Calculated properties

At the HISS level, W₃RuIr₂ (101) in P4/mmm (10.7 Å film) shows a workfunction of 4.62 eV.